AlGa3Te2Se2, freestanding sheet / DFT-PBEsol / nearest-neighbor distance averaged over all atoms: 2.508 Å / geometric thickness (center to center of the outermost atoms): 4.943 Å / a-axis lattice constant: 3.905 Å / lattice constant b: 6.756 Å / average nearest-neighbor distance around Al (CN = 4): 2.583 Å / average nearest-neighbor distance around Ga (CN = 4): 2.527 Å
CdAg (space group P-6m2), (11-20)-oriented surface, 10.5 Å thick / DFT-PBEsol / nearest-neighbor distance averaged over all atoms: 2.842 Å / film thickness (nucleus to nucleus): 9.086 Å / shortest interatomic distance: 2.810 Å